According to HSE06 on r²SCAN geometries, an O atom (bonded to 2 Ga and 1 Zn; 3.54 Å from the defect) at an O vacancy with one H 2.5 Å away (charge -1; as H on metal; the missing O was bonded to 1 Ga and 2 Zn; the metals nearest to the vacant site are Ga at 1.6 Å, Zn at 1.7 Å, Zn at 2.2 Å, Ga at 2.9 Å and Ga at 3.3 Å) in amorphous oxide of Ga and Zn in the atomic ratio 1:1 (remark: such values missed their lab check; a learned potential made the glass; metals trap two of the electrons) has a nuclear quadrupole coupling constant C_Q of ¹⁷O of 4.15 MHz.

At the HSE06 on r²SCAN geometries level, an O atom (bonded to 3 Ga; 3.06 Å from the defect) at interstitial H (charge -1; as a hydroxyl; nearest metals Ga at 2.4 Å, Ga at 2.5 Å, Ga at 2.5 Å, In at 2.9 Å and Ga at 3.2 Å) in amorphous oxide of In and Ga in the atomic ratio 1:2 (remark: such values missed their lab check; a learned potential made the glass; metals trap two of the electrons, and in HSE06 such forms are almost never as stable as charge +1) shows a nuclear quadrupole coupling constant C_Q of ¹⁷O of 5.66 MHz.

At the r2SCAN meta-GGA level, an O atom (bonded to 3 Ga at 1.81 to 1.95 Å) in amorphous oxide of Ga and Zn in the atomic ratio 2:1 (quenched, defect-free, sample ID 3) (remark: such values missed their lab check; a learned potential made the glass) shows a nuclear quadrupole coupling constant C_Q of ¹⁷O of 3.97 MHz and an electric field gradient asymmetry parameter of 0.23.

According to LAK on r²SCAN geometries, an O atom (bonded to 3 Ga; to 2 Ga and 1 Zn without the defect; 3.24 Å from the defect) at an O vacancy (charge +2; the missing O was bonded to 3 Ga; nearest metals Ga at 2.1 Å, Ga at 2.6 Å, Ga at 2.7 Å, Ga at 2.9 Å and Ga at 3.8 Å) in amorphous oxide of Ga and Zn in the atomic ratio 5:1 (remark: such values missed their lab check; a learned potential made the glass; includes a lasting rearrangement of the glass) has a nuclear quadrupole coupling constant C_Q of ¹⁷O of 5.67 MHz.

At the r2SCAN meta-GGA level, an O atom (bonded to 1 In, 1 Ga and 1 Zn; 2.65 Å from the defect) at interstitial H (charge -1; as a hydroxyl; nearest metals Ga at 2.3 Å, In at 2.5 Å, Ga at 2.5 Å, In at 2.6 Å and In at 2.9 Å) in amorphous In-Ga-Zn oxide (In:Ga:Zn = 3:2:1) (remark: such values missed their lab check; a learned potential made the glass; metals trap two of the electrons, and in HSE06 such forms are almost never as stable as charge +1; includes a lasting rearrangement of the glass) shows a nuclear quadrupole coupling constant C_Q of ¹⁷O of 4.20 MHz and an electric field gradient asymmetry parameter of 0.38.

At the LAK on r²SCAN geometries level, an O atom (of a hydroxyl; neighbours Zn at 2.04 Å (which has 4 O), In at 2.25 Å (6 O), In at 2.37 Å (6 O); H at 0.969 Å; 0.97 Å from the defect) at interstitial H (charge +1; as a hydroxyl; nearest metals Zn at 2.3 Å, Zn at 2.3 Å, In at 2.5 Å, In at 2.6 Å and In at 2.7 Å) in amorphous oxide of In and Zn in the atomic ratio 5:1 (remark: such values missed their lab check; a learned potential made the glass) shows a nuclear quadrupole coupling constant C_Q of ¹⁷O of -6.44 MHz and an electric field gradient asymmetry parameter of 0.28.